Q: What does r2SCAN+rVV10 give for the point defect B_i^{0} in TiCo2NiSi5 (Imm2, orthorhombic) (supercell size: 36 atoms, reference: pure elements) (remark: doubtful: it includes the strain energy of another functional's geometry)?
A: The energy of formation is 1.1 eV.

Q: What does DFT-PBE give for the point defect V_O^{0} in barium antimonate (BaSb2O6) (P-31m, trigonal) (supercell size: 27 atoms, reference: pure elements) (remark: doubtful: it includes the strain energy of another functional's geometry)?
A: The energy of formation is 3.0 eV.

Q: What does PET-MAD-S 1.6 (machine-learned potential) give for the point defect V_Ti^{0} in epsilon-dititanium nitride (supercell of 24 atoms, under titanium-rich conditions)?
A: The energy of formation is 3.5 eV.

Q: What does r2SCAN+rVV10 give for the point defect Ge_Pd^{0} (site 5 of 5) in PtPd5GeSi2 (P1, triclinic) (supercell size: 27 atoms, reference: pure elements) (remark: doubtful: it includes the strain energy of another functional's geometry)?
A: The energy of formation is 2.3 eV.

Q: What does DFT-PBEsol give for the point defect Li_i^{0} in zinc blende aluminum arsenide (supercell of 54 atoms, under aluminum-rich conditions) (remark: doubtful: it includes the strain energy of another functional's geometry)?
A: The energy of formation is 0.1 eV.

Task: estimate the revPBE result for the point defect V_Si^{0} (site 2 of 5) in ordered Sn0.125Si0.875 (Cmm2, orthorhombic) (supercell of 24 atoms, under tin-rich conditions) (remark: doubtful: it includes the strain energy of another functional's geometry).
Answer: energy of formation 1.8 eV

Task: estimate the PET-OMat-S (machine-learned potential) result for the point defect Li_i^{0} in wurtzite zinc sulphide (P63mc, hexagonal) (supercell of 36 atoms, under zinc-rich conditions).
Answer: energy of formation -0.1 eV

Task: estimate the MACE-MPA-0 (machine-learned potential) result for the point defect V_N^{0} (next to 1 Nb and 5 Ti) in Ti3NbN4 (P4/mmm, tetragonal) (supercell size: 32 atoms, reference: pure elements).
Answer: energy of formation 2.1 eV

Q: What does DFT (r2SCAN) give for the point defect V_Sr^{0} (site 2 of 2) in Sr4MgZnN4 (Cmmm, orthorhombic) (supercell size: 30 atoms, reference: pure elements)?
A: The energy of formation is 5.3 eV.

Q: What does DFT (r2SCAN) give for the point defect V_Co^{0} in MgCoO2 (Pmn21, orthorhombic) (supercell size: 32 atoms, reference: pure elements) (remark: not the ground state; doubtful: it includes the strain energy of another functional's geometry)?
A: The energy of formation is 1.8 eV.

Task: estimate the DFT (LDA) result for the point defect Cu_i^{0} in ordered InAs0.5Sb0.5 (P3m1, trigonal) (supercell size: 36 atoms, reference: pure elements) (remark: doubtful: it includes the strain energy of another functional's geometry).
Answer: energy of formation 1.1 eV

Task: estimate the DFT-PBE result for the point defect V_P^{0} (site 3 of 3) in Ta2Nb2AsP3 (Cm, monoclinic) (supercell size: 24 atoms, reference: pure elements).
Answer: energy of formation 4.4 eV